Computed values

clean monoclinic HfO2(-111), ordered monolayer of the phosphonic acid C11H25O3P (R-PO(OH)2 → RPO3H* + H*, R = undecyl, H* on a surface anion), 2.29 molecules/nm², 1 per cell by rev-vdW-DF2 (remark: this kind of calculation missed its lab check; such tilts were far too large; protons moved, so the layer isn't quite the equation's product) → chain tilt θt away from the perpendicular to the surface 67 °
bare Cu(111), ordered monolayer of the alkyne C14H26 (R-C≡CH → RCC* + ½ H2, R = dodecyl), 4.55 molecules per nm², 1 per cell by rev-vdW-DF2 (remark: this kind of calculation missed its lab check; such tilts were far too large) → chain tilt θt away from the perpendicular to the surface 40 °
clean Co(0001), ordered monolayer of the sulfonic acid C18H38O3S (R-SO3H → RSO3* + ½ H2, R = octadecyl), 3.81 molecules/nm², 1 per cell by rev-vdW-DF2 (remark: this kind of calculation missed its lab check; such tilts were far too large) → chain tilt θt away from the perpendicular to the surface 52 °
bare Mo(110), ordered monolayer of the sulfonic acid C18H38O3S (R-SO3H → RSO3* + ½ H2, R = octadecyl), 4.77 molecules per nm², 1 per cell by rev-vdW-DF2 (remark: this kind of calculation missed its lab check; such tilts were far too large) → chain tilt θt away from the perpendicular to the surface 34 °
clean W(110), ordered monolayer of the phosphonic acid C10H6F17O3P (R-PO(OH)2 → RPO3* + H2, R = 1H,1H,2H,2H-perfluorodecyl), 3.54 molecules/nm², 1 per cell by rev-vdW-DF2 (remark: this kind of calculation missed its lab check; such tilts were far too large) → chain tilt θt away from the perpendicular to the surface 31 °